Al-decorated O vacancy (2 adjacent Hf replaced with 2 Al) in the vicinity of the a-HfO2-on-a-In2O3 interface, a-HfO2 side of interface 1, d = 1.0 Å by r2SCAN (remark: one site in one model; a lower structure may be missing; not checked against measurements) => passivation reaction energy (negative if exothermic) exchanging atoms with fcc Al and hcp Hf (Fermi level at mid-gap of amorphous In2O3) 6.67 eV